With rVV10, we obtain for HoRh [Pm-3m] (remark: 4f moments left out) a spin magnetic moment of Rh of 0.00 Bohr magnetons.